## clean silicon (100) surface with buckled Si-Si dimers and p(2×2) periodicity, etch step CHF3(g) → CHF2 (on 1 Si) + F (on 1 Si) (CHF3 breaking its C-F bond), 1.18 nm² supercell
RPBE//r2SCAN+rVV10 results
remark: not checked against measurements; its electronic state is in doubt
reaction energy relative to the separated reactants, at the most favorable site found: -2.05 eV

## BiPd [P2_1/c], at the r2SCAN equilibrium geometry, lattice constants ordered a < c < b
LAK results
Fermi velocity averaged over the Fermi surface: 7.23 ×10⁵ m/s